Simulation summary

(101) face of α-cristobalite (SiO<sub>2</sub>) bearing 4.9 single silanols (≡Si–OH) per square nanometre, reaction O-B(OEt)2* + H2O → O-B(OH)(OEt)* + EtOH (co-reactant's ligand exchange; following O-H* + B(OEt)3 → O-B(OEt)2* + EtOH; the grafted B is bonded to one O of the surface), in-plane supercell area of 1.63 nm² by r2SCAN+rVV10 (remark: not checked against measurements) -> pre-reaction adsorption energy (negative = energetically favorable) -0.74 eV, net energy change from isolated reactants to isolated products 0.31 eV, reaction energy at the best site found, after byproduct desorption and relative to the separated reactants 0.08 eV, relative energy of the adsorbed product state before desorption (separated reactants = 0) -0.60 eV, ΔE<sub>des</sub> (gaseous product) 0.91 eV